Computed values

DFT-PBEsol run on ordered AgIn0.5Ga0.5 (space group P4/mmm, no. 123) finished: electronic DOS in a window of about ±0.2 eV centered on the Fermi energy = 0.337 states/eV per atom, single-crystal elastic constant C11 = 103.1 GPa, single-crystal elastic constant C12 = 72.54 GPa, single-crystal elastic constant C13 = 71.55 GPa, single-crystal elastic constant C33 = 103.5 GPa, single-crystal elastic constant C44 = -5.39 GPa
AM05 run on Ga2YZn2 (space group I4/mmm, no. 139) finished: electronic DOS in a window of about ±0.2 eV centered on the Fermi energy = 0.246 states/eV per atom
optB88-vdW run on AuTa (space group P2_1/m, no. 11), constrained to the VAu lattice (remark: doubtful) finished: electronic DOS in a window of about ±0.2 eV centered on the Fermi energy = 0.720 states/eV per atom
TASK run on Ba2Rh2Zn (space group R-3m, no. 166) (remark: doubtful) finished: electronic DOS in a window of about ±0.2 eV centered on the Fermi energy = 0.502 states/eV per atom